{"formula": "gaseous In(triaz)3", "case": "triaz: 1,3-diisopropyltriazenido", "xc": "PBE0-D3(BJ)", "In-L bond length (L bound through N) [angstrom]": 2.260, "IAO partial charge of the central In atom [e]": 0.76, "Q_Bader of the central In [e]": 1.76}